CrPtNi3 (C2/m, no. 12), (100) face, t_film = 19.0 Å by r2SCAN => work function 4.47 eV